Calculated properties

the study of doping limits (r²SCAN, against HSE06's band edges) predicts that Cs2GeSb2 [Ibam] has a p-type doping limit above the VBM of -0.47 eV and an n-type doping limit below the CBM of -0.39 eV.
SCAN predicts that silver subfluoride (Ag2F) has a net spin moment of 0.0 μ_B/atom.
r²SCAN predicts that the (10-1) face of Ta6Ga2Ge9As [No. 5] has a workfunction of 4.4 eV.
r²SCAN gives Ba8SnO6 [No. 139] a shear modulus of elasticity of 25 GPa and a tensile modulus of 64 GPa.
r²SCAN+rVV10 gives NaGaTi2O6 [Cmcm] an incompressibility of 87 GPa.
HSE predicts that Rb2GdLuO4 [P2/m] has an average volume per atom of 17 Å³ per atom.
r²SCAN gives Ti2BO [No. 187] a net spin moment of 0.0 μ_B/atom.
r²SCAN predicts that eta-Nb3Ni2Si has an incompressibility of 199 GPa.
r²SCAN+rVV10 predicts that HgTe7 [No. 152] has a D_calc of 6.81 g/cm³, an E_compound − E_competing phases of 8 meV/atom and a cohesive energy (E_coh) of 2.32 eV/atom.
r²SCAN+rVV10 gives ScInB [No. 164] a D_calc of 5.72 g/cm³, an E_compound − E_competing phases of 138 meV/atom, a cohesive energy (E_coh) of 4.95 eV/atom and a Fermi-level density of states of 0.64 per eV per atom.
r²SCAN gives Pd4AgHg3 [P4/mmm] a ΔE_H* (r2SCAN) of -0.28 eV and an E_ads(H) − E_ads(S) (r2SCAN) of 0.44 eV.
r²SCAN gives In16N15 [I-43m] (no spin) an E_f of 0.0 eV/atom.